hexagonal Sc₃P₂Bi (#194), -1.5% [0001] uniaxial strain
functional: TM
remark: doubtful: the average over energy may be far from the value at the Fermi level itself, and can even change the other way
density of electronic states g(E) within roughly 0.4 eV on either side of the Fermi level: 0.374 states/eV per atom

rhombohedral H₄MnSb₃NS₆ (#146)
functional: HSE06
computed Eg: 2.30 eV

Mg2CdHgSe4 (I-42m)
functional: LDA
atomic volume: 26.8 A^3/atom

tetragonal KLiZnTe₂ (#119)
functional: WC
lowest zone-center optical phonon frequency (negative if imaginary): 70.34 cm^-1